Simulation summary

| Formula | Space group | Case | Functional | Remark | Result |
|---|---|---|---|---|---|
| chlorine in-diffusion at the Si/Ti-terminated C54-TiSi2(131) surface | - | axes a < b < c, 1.4 Cl atoms/nm², from its most stable site on the surface to that 2.15 to 4.3 Å deep | r²SCAN+rVV10 + harmonic transition-state theory on rescaled rev-vdW-DF2 geometries and vibrations | not checked against measurements; rough, as the saddle is mainly a motion of other atoms; the saddle leads to a state with a displaced host atom | lg(k/s⁻¹) at 200 °C -61.4; lg(k/s⁻¹) at 300 °C -48.7; lg(k/s⁻¹) at 400 °C -39.8 |
| hexagonal La2O3 | P-3m1, #164 | C incorporated on the La sublattice, M_tot = 2 μ_B at q = +3, M_tot = 1 μ_B at q = +2 | DD-r²SCAN | the same atoms are lower as another defect; such values missed their lab check | photon energy of vertical emission on electron capture at charge +3, if radiative 3.77 eV |
| one cadmium atom on an unsupported 1T-TiS2 monolayer with two sulfur vacancies, one on each side, at the closest possible distance | - | adsorbed state, 46-atom supercell of the sheet | r²SCAN+rVV10 | - | work function Φ from the vacuum level on the atom's side 5.24 eV |
| O2 adsorbate on Ru(10-15) precovered with acetylacetonate (acac) at an areal density of 1.8 nm⁻² | - | 1.69 nm² cell, acac: acetylacetonate | rev-vdW-DF2 | an adsorbed state may be short-lived; only a state on top of the layer, and a chemisorbed one may have been missed; it may split as it lands | O–O bond length in the adsorbate 1.24 Å |
| atomic O on the (110) facet of CoAl terminated by both Al and Co, precovered with 6.6 CO per square nanometre | - | simulation cell of 0.91 nm² in the surface plane | optB88-vdW//rev-vdW-DF2 | the same calculation in rev-vdW-DF2 missed its lab check on clean surfaces | reaction energy of formation from gaseous H2O and gaseous H2 -1.22 eV; ΔE_ads relative to the clean surface (positive = weaker adsorption) -0.30 eV |
| amorphous Ga-Zn oxide (Ga:Zn = 5:1) | - | Ga atom (bonded to 4 O; 3.71 Å from the defect) at an O vacancy (charge 0; the missing O was bonded to 3 Ga and 1 Zn; nearest metals Ga at 1.6 Å, Ga at 1.8 Å, Ga at 2.1 Å, Zn at 2.7 Å and Ga at 3.5 Å) | r²SCAN | not checked against measurements; a learned potential made the glass; with the core hole its sign may differ | initial-state Ga 1s binding energy relative to the average for gallium in the defect-free film -0.53 eV; initial-state Ga 1s core-level binding energy shift relative to the same atom in the defect-free structure -0.11 eV |
| beta-Si3N4 | - | pair made of an interstitial H atom and an interstitial H atom, net spin moment: 1 μB for charge -1, 0 μB for charge -2, metastable defect configuration for charge -1 | HSE06 | one charge is never the lowest (negative U); the pair isn't bound at some charges | mass-weighted atomic displacement between the relaxed -1 and -2 charge states 1.37 amu^½ Å; largest shift in atomic position between the relaxed -1 and -2 charge states 0.29 Å |
| a-InGaZnO (In:Ga:Zn = 2:1:2) | - | O atom (neighbours Zn at 1.97 Å (which has 4 O), Zn at 2.09 Å (5 O), In at 2.10 Å (5 O), In at 2.18 Å (6 O)), pristine, quenched model 7 | r²SCAN ΔSCF | not checked against measurements; a learned potential made the glass | XPS chemical shift ΔEb of the O 1s level relative to its mean in the defect-free film -0.44 eV |
| hydroxylated bixbyite Y2O3(111), with 3.1 bridging OH per nm² | - | etch step *Y + *OH + HF(g) + HF(g) → *Y-F + HF(g) + H2O(g) (HF turning OH into H2O, with a second HF as the proton's relay), lateral cell area of 1.94 nm² | HSE06-D3(BJ)//r²SCAN+rVV10 | not checked against measurements | reaction energy at infinite separation of both reactants and products -0.60 eV |
| W | Im-3m | randomly placed Ar atoms on W sites, 3.0 per 100 lattice sites, atoms at rest, averaged over directions | PBEsol + Kubo-Greenwood | spin-orbit coupling, which is left out, would probably raise it | ρ_res 35.2 μΩ cm; concentration-normalised residual resistivity of the defects 12 μΩ cm per % of sites |
| Nb_6 on Si(111) terminated with 1 ML CH3, counted as one CH3 per top Si atom | - | putative global minimum, unreacted with the surface | r²SCAN+rVV10 | this method missed its lab check; an atom lies within the surface; may include a change of the surface itself; includes the cost of raising sunken adatoms to the surface; rests on an intact structure that is metastable against reacting with the surface | island binding energy per atom with respect to well-separated adatoms (> 0 if bound) 1.05 eV; energy to remove one atom from the cluster as an isolated adatom 2.28 eV |
| the transition state of the gas-phase protolysis SiH2Cl2 + HBr → SiH2BrCl + HCl | - | singlet path | ωB97X-D3(BJ) | - | r(Si–Cl) for the bond being broken 2.37 Å; order of the breaking silicon-chlorine bond from Mayer analysis 0.61; r(H–Br) for the bond being broken 2.04 Å; order of the breaking hydrogen-bromine bond from Mayer analysis 0.19; length of the forming Si–Br bond 2.50 Å; MBO(Si···Br) for the bond being formed 0.74 |
| Si2=N• dangling bond near the Si3N4/Si(001) interface | - | 3.5 Å into the amorphous Si3N4 from interface 2, total charge 0, reaction: N• + H2 → N-H + H | HSE06 | one path at one site in one model; not checked against measurements | reaction energy for infinitely separated reactants and products -0.32 eV |
| MoO2Cl2* → MoO2Cl* + Cl* on Mo(321) already carrying 5.4 × 10¹⁴ Al adatoms/cm² | - | simulation cell of 1.11 nm² in the surface plane | harmonic transition-state theory on RPBE//rev-vdW-DF2 | it may split as it lands; may be too fast, as any rise to the separated fragments isn't counted | log10(kf/s⁻¹) at 200 °C 8.1; log10(kf/s⁻¹) at 300 °C 9.0; log10(kf/s⁻¹) at 400 °C 9.6 |
| Ga_As near the HfO2/GaAs(110) interface | - | interface 1 (HfO2 on the upper (110) face of GaAs), 1.1 Å into GaAs, bonded to 3 Ga + 1 Hf | HSE06 | one site in one model; one charge is only metastable; this method missed its lab check | Fermi level above the amorphous HfO2 VBM at which charge states +1 and 0 have equal formation energy 3.27 eV; (+1/0) charge transition level below the CBM of amorphous HfO2 2.28 eV |
| wurtzite AlN | P63mc | B on Al's site next to B on Al's site, charge +1, spin 1/2, about C1 symmetry, nucleus: Al with 4 N at 1.85 to 1.96 Å, 1.96 Å from the atom with the most spin | DD-PBE0 on HSE06 geometries | - | ²⁷Al quadrupolar coupling constant 6.88 MHz; spin density integrated over the atom's Voronoi cell 0.002 electrons |